Computed values

Ca₂AsI (101̄4) (R3̄m) on a CdZnTe₂ (001) (P4̄m2) [zincblende (100)] substrate / r²SCAN+rVV10 with HSE06 band edges / valence offset (film less substrate) -0.34 eV / conduction offset (film less substrate) 0.24 eV
CdS (110) (F4̄3m) on a Ba₂In₂O₅ (100) (Ima2) substrate / r²SCAN+rVV10 with HSE06 band edges / valence offset (film less substrate) -0.29 eV / conduction offset (film less substrate) -0.36 eV
crystalline HfMoC2 on amorphous HfO2 with 2 O/nm² between them / r2SCAN meta-GGA (remark: a learned potential made the glass) / work function of the parted electrode 4.806 eV / unrelaxed work of separation 3.311 J/m²
β-AlIn0.25Ga0.75O3/β-Al0.25In0.25Ga1.5O3 on β-Ga2O3(001) / a dielectric-dependent hybrid + SOC (remark: this method failed a lab check: barrier for holes) / hole barrier from the first layer into the second -0.134 eV